intermetallic Mn3Co3Pt2 in P4mm, (001) in-plane biaxial strain of -1%; rVV10 (remark: not the ground state); average DOS within approximately ±0.2 eV of the Fermi level: 1.258 states/eV per atom; electron spin polarization in an energy window around E_F: -23.30 %; largest on-site spin moment: 3.245 μB
cadmium zinc oxide (CdZn2O3) in Cmc2_1, (001) in-plane biaxial strain of +2%; PBE; a-axis lattice constant: 3.447 Å; length of lattice vector b: 18.18 Å; lattice constant c: 5.376 Å; D_calc: 5.739 g/cm^3; average distance from each atom to its closest neighbor: 2.047 Å; smallest first-neighbour distance of oxygen: 1.992 Å
orthorhombic silicon(IV) sulfide, P = 4 GPa; revPBE+D3(BJ); hole effective mass (harmonic mean over directions): 1.040 m₀
copper indium fluoride (CuInF4) in Cmmm; PBEsol; E_f: -1.9 eV/atom
yttrium gallium nitride (YGa3N4) in Cmmm; LDA (remark: doubtful); average DOS within approximately ±0.2 eV of the Fermi level: 0.073 states/eV per atom
intermetallic Co2Ni2Cu in R3m; PBE; net magnetization: 0.9 μB per atom
Mo6GaAs in Pm-3; r²SCAN; average DOS within approximately ±0.2 eV of the Fermi level: 0.455 states/eV per atom
hafnium titanium oxide (HfTi3O8) in C222, -1.2% uniaxial deformation along [010]; PBE; computed minimum direct band gap: 2.256 eV